Computed values

## HfMoAl in Pnma
r2SCAN results
mean imaginary part of the interband dielectric function from 800 to 2500 nm: 34

## ScSn in #62
r2SCAN results
mean imaginary part of the interband dielectric function from 800 to 2500 nm: 24

## Eu3GaP3 in #64
r²SCAN+rVV10 results
mean imaginary part of the interband dielectric function from 800 to 2500 nm: 9.7

## Y4Ga2O in I4/mmm
r2SCAN results
mean imaginary part of the interband dielectric function from 800 to 2500 nm: 31

## LaMn2Si2 in #139
r2SCAN results
mean imaginary part of the interband dielectric function from 800 to 2500 nm: 19

## PrAs in #123
r²SCAN+rVV10 results
mean imaginary part of the interband dielectric function from 800 to 2500 nm: 22

## ScIrAl in Pnma
r2SCAN results
mean imaginary part of the interband dielectric function from 800 to 2500 nm: 24

## La2MgIr4Si3 in P-4m2
r2SCAN results
mean imaginary part of the interband dielectric function from 800 to 2500 nm: 25

## antiperovskite Nd3InN in Pm-3m
r2SCAN results
mean imaginary part of the interband dielectric function from 800 to 2500 nm: 9.7

## Li2Nd2Si3 in Cmcm
r2SCAN results
mean imaginary part of the interband dielectric function from 800 to 2500 nm: 22

## V6CrCo in #200
r2SCAN results
mean imaginary part of the interband dielectric function from 800 to 2500 nm: 68

## Sc6Ge2SeS3 in C2/m
r2SCAN results
mean imaginary part of the interband dielectric function from 800 to 2500 nm: 11

## MnPdAuZn in #119
r2SCAN results
mean imaginary part of the interband dielectric function from 800 to 2500 nm: 27

## La3PtSe2 in #71
r²SCAN+rVV10 results
mean imaginary part of the interband dielectric function from 800 to 2500 nm: 11

## Sr2Ag3AuSb4 in P-4m2
r²SCAN+rVV10 results
mean imaginary part of the interband dielectric function from 800 to 2500 nm: 13

## HfPo in #194
r2SCAN results
mean imaginary part of the interband dielectric function from 800 to 2500 nm: 36